At the a collision-limit estimate on PBE0-D3(BJ) level, the gas-phase reaction TaCl2(OH)3 → TaCl2(OH)2 + OH (remark: not checked against measurements) shows an upper limit of log10 k∞ (k∞ in s⁻¹) at 200 °C of -30.6, an upper limit of log10 k∞ (k∞ in s⁻¹) at 300 °C of -22.1 and an upper limit of log10 k∞ (k∞ in s⁻¹) at 400 °C of -16.2. According to non-spin-polarized r²SCAN+rVV10//rev-vdW-DF2 in VASP, the reaction Rh(EtCp)* → Rh* + (EtCp)* on Rh(211) (remark: the same calculation in rev-vdW-DF2 missed its lab check; these minima needn't be the lowest) has an E_a,fwd (from the adjacent pre-TS minimum) of 0.058 eV and a transition-state energy relative to the local minimum just after it on the reaction path of 0.319 eV. At the HSE06 ΔSCF on r²SCAN geometries level, Zn on Ge's site in diamond-cubic Ge (Fd-3m) (at the measured lattice, charge -2, atom: Ge with 1 Zn at 2.38 Å and 3 Ge at 2.44 Å, 2.4 Å from the defect) (remark: such values missed their lab check; one k-point can split like atoms by about 0.3 eV) shows a Ge 2p XPS chemical shift relative to the defect-free host of -0.98 eV. According to r2SCAN, La-doped wurtzite Al0.75Sc0.25N with La on 12.5% of cation sites (stress-free, one quasi-random Al30Sc12La6N48 cell, single domain) (remark: not checked against measurements) has a piezoelectric constant e33 of 2.14 C m⁻², a piezoelectric constant e31 of -0.69 C m⁻², a piezoelectric constant e15 of -0.43 C m⁻² and an e31,f of -1.80 C m⁻².